Computed values

| formula | space group | functional | DOS at EF [per eV per atom] |
|---|---|---|---|
| Y3MgIn2 | P4/mmm | DFT (r2SCAN) | 0.55 |
| CaCo2As2 | P4/nmm | DFT (r2SCAN) | 0.46 |
| Ti2TaB4 | Immm | DFT (r2SCAN) | 0.28 |
| ZrNi2Cu | Pmmn | DFT (r2SCAN) | 0.48 |
| Y3IrI3 | P21/m | r2SCAN+rVV10 | 0.40 |
| Mo2RhPt | Pmm2 | DFT (r2SCAN) | 0.53 |
| BaNiTiS3 | Cmcm | DFT (r2SCAN) | 0.23 |
| Y3Zn2 | P4/mmm | DFT (r2SCAN) | 1.01 |
| LaCu2AlSn | P4/nmm | DFT (r2SCAN) | 0.40 |
| HfSnSe4 | C2/m | r2SCAN+rVV10 | 0.12 |
| Sc5Ni4Cu | P4/mmm | DFT (r2SCAN) | 0.69 |
| Sc3RhSi3 | C2/m | DFT (r2SCAN) | 0.48 |